compound, case, theory, widening of the opening (mean in-plane move of the nearest H atoms away from the guest) [Å], widening of the opening (mean in-plane move of the nearest N atoms away from the guest) [Å]
one CO2 molecule on free-standing monolayer h-BN with a triangular nine-atom hole (six B and three N) whose 9 rim atoms each carry one H, at the transition state for passing through, r²SCAN+rVV10, 0.07, 0.05